First-principles data

We ran GGA-PBEsol on an unsupported nanowire of diameter 1.27 nm with its axis along [110], made of Co (space group Fm$\bar{3}$m) (30 atoms per period) and found that its broken-bond fraction of the ideal bulk-truncated structure (bulk bonds ≤ 2.94 Å) is 17 % and its undercoordinated atom fraction (as cut, before relaxation) is 53 %. When a free-standing 0.74 nm diameter [10-10] nanowire of Cu2Al3 (space group P-3m1) (21 atoms per repeat, as Al13Cu8) is calculated with r²SCAN, the broken-bond fraction of the ideal bulk-truncated structure (bulk bonds ≤ 3 Å) is 31 % and the undercoordinated atom fraction (as cut, before relaxation) is 86 %. When an unsupported nanowire of diameter 0.45 nm with its axis along [111], made of AlOs (space group Pm$\bar{3}$m) (6 atoms per unit cell, composition Al$_{3}$Os$_{3}$) is calculated with r²SCAN, the broken-bond fraction of the ideal bulk-truncated structure (bulk bonds ≤ 3.12 Å) is 57 % and the undercoordinated atom fraction (as cut, before relaxation) is 100 %. When an unsupported nanowire of diameter 0.48 nm with its axis along [110], made of OsSi (space group Pm$\bar{3}$m) (6 atoms per unit cell, composition Os$_{3}$Si$_{3}$) is calculated with r²SCAN, the broken-bond fraction of the ideal bulk-truncated structure (bulk bonds ≤ 3.05 Å) is 57 % and the undercoordinated atom fraction (as cut, before relaxation) is 100 %.